surface-hydroxylated m-ZrO2(-111) (4.5 OH_br/nm²), surface Zr atom (bonded to 6 O; 1.8 Å below the adsorbate-free surface's top heavy atom) beside reacted HfCp(NMe2)3 (turned into C11H24HfN3 (with H from the slab, on O)), θ = 0.75 nm⁻²
functional: HSE06 ΔSCF on r2SCAN+rVV10 geometries
remark: its lab check passed, but had no case like this; its calibration, in a metal, may not carry over; other products may be lower; less sure, as electrons probably drifted into a level that the hole pulls down; less sure for a transition metal in a compound
Zr 3d5/2 core ionization energy (relative to the vacuum level of the surface with no adsorbate, calibrated using one experimental peak): 186.19 eV